First-principles data

We ran MACE-MPA-0+D3(BJ) (machine-learned potential) on ZrTiS2Se2 (space group P3m1) and found that its heat of formation is -1.37 eV atom⁻¹.
When GeSb2Se4 (space group R3m, No. 160) is calculated with PBE (remark: doubtful: it includes the strain energy of another functional's geometry), the heat of formation is -0.23 eV atom⁻¹.
We ran PBE on CaPbO2 (space group Pmma) (remark: doubtful: it includes the strain energy of another functional's geometry) and found that its heat of formation is -1.88 eV atom⁻¹.
We ran revPBE on TiSiO4 (space group C2) and found that its heat of formation is -2.78 eV atom⁻¹.
We ran PBE on Na3SI (space group Pm-3m, No. 221) and found that its heat of formation is -1.16 eV atom⁻¹.
We ran PBEsol on spinel AlV2O4 (space group Fd-3m, No. 227) (remark: doubtful: it includes the strain energy of another functional's geometry) and found that its heat of formation is -2.47 eV atom⁻¹.
When Au2Ni2MnSr (space group Pnma, No. 62) is calculated with PBE, the heat of formation is -0.17 eV atom⁻¹.
We ran rev-vdW-DF2 on MoSi2C3 (space group P3m1) (remark: doubtful: it includes the strain energy of another functional's geometry) and found that its heat of formation is 0.10 eV atom⁻¹.